DFT results

According to HSEsol, Zr6Ta2Ir5Ag3Sn6Ge2 [I-43m] has a theoretical energy gap of 1.12 eV. According to HSE06, TlBiHfTiO6 [R3m] has a theoretical energy gap of 3.06 eV. According to HSE06, copper antimony ditelluride [R-3m] has a theoretical energy gap of 0.68 eV. According to HSE06, Na6Ni3Si34 [R-3m] has a theoretical energy gap of 0.00 eV. According to r²SCAN, MoCrB2 [Amm2] has a theoretical energy gap of 0.00 eV. According to HSE06, NiPtO3 [R3c] has a theoretical energy gap of 2.54 eV. At the HSE06 level, Rb3Bi2SbF12 [Pna21] shows a theoretical energy gap of 5.84 eV. At the HSE06+D3 level, In2GaGeS3 [P-3m1] shows a theoretical energy gap of 0.79 eV. At the HSE06 level, ordered Mg0.75Hg0.25Po [P-43m] shows a theoretical energy gap of 0.89 eV. According to r2SCAN+U, iron(III) fluoride [Fd-3m] has a theoretical energy gap of 3.59 eV. At the HSE06 level, (NO2)SbF6 [Cmmm] shows a theoretical energy gap of 6.08 eV. At the G0W0 with spin-orbit coupling level, Tl2ReTcS4 [P1] shows a theoretical energy gap of 1.56 eV.